At the HSEsol level, strontium silver oxide (Sr₅AgO₆) (C2/m, monoclinic) shows a DOS near EF (about ±0.4 eV) of 0.245 states/eV per atom. At the HSE03 level, Ta2Pd18In3Ga (I4/mmm) shows a DOS near EF (about ±0.4 eV) of 0.239 states/eV per atom. At the r2SCAN meta-GGA level, gallium-site cadmium (CdGa) in Zn-Ga compound Zn₂Ga (I4/mmm, tetragonal) (1 in 9) shows a unit-cell edge length a of 3.600 Å, a lattice parameter c of 7.466 Å, an average of the 10 shortest interatomic distances from the doping site of 2.806 Å and a relative change in mean atomic volume of 0.867 %. At the r²SCAN+SOC level, a neutral vacant tantalum site (VTa) (site 1 of 2) in Ta-Nb-Rh compound Ta₅NbRh₂ (P-4m2, tetragonal) (32-atom cell, from the pure elements) (remark: doubtful: it includes the strain energy of another functional's geometry) shows a formation energy of 3.4 eV. According to rVV10, sulfur-site phosphorus (PS) (site 3 of 3) in Sn₂ZrS₃Se₃ (P3m1, trigonal) (1 in 12) (remark: doubtful: the cell isn't fully relaxed) has a M_tot per cell of 0.886 Bohr magnetons and a largest local spin magnetic moment μ_spin of 0.256 Bohr magnetons. At the DFT (PBEsol) level, a (110)-oriented surface of Mn-Fe-Pt-Ni compound MnFePtNi₃ (P4mm, tetragonal) (7.4 Å film) shows a DOS near EF (about ±0.2 eV) of 1.080 states/eV per atom, an electron spin polarization in an energy window around EF of -36.66 % and a largest local spin magnetic moment μ_spin of 3.884 Bohr magnetons. According to DFT-LDA, a neutral vacant tin site (VSn) (next to 1 Ge and 3 Si) in Si₃Ge₂Sn (Pm, monoclinic) (24-atom cell, from the pure elements) (remark: doubtful: it includes the strain energy of another functional's geometry) has a formation energy of 1.6 eV. At the MVS level, a neutral copper antisite on the scandium site (CuSc) (10-fold site) in Sc-Cu-Ga compound Sc₂CuGa₂ (C2/m, monoclinic) (30-atom cell) shows a DOS near EF (about ±0.4 eV) of 0.487 states/eV per atom.